DFT results

HSEsol predicts that ThCr2Si2-type BaZn$_2$P$_2$ has a ΔH$_f$ of -0.80 eV per atom.
hybrid DFT (HSE06) gives Rb2ZnSiS4 [C2] a magnetization M of 0.00 μ_B/atom.
hybrid DFT (HSE06) gives K$_3$Be$_2$ZnAs$_3$ [P$\bar{6}$2m, #189] a calculated bandgap energy of 1.65 eV.
DFT-PBE gives SrRh$_2$Sb$_2$ [P4/nmm, #129] (spin-unpolarized) a volume per atom of 22.6 A^3/atom.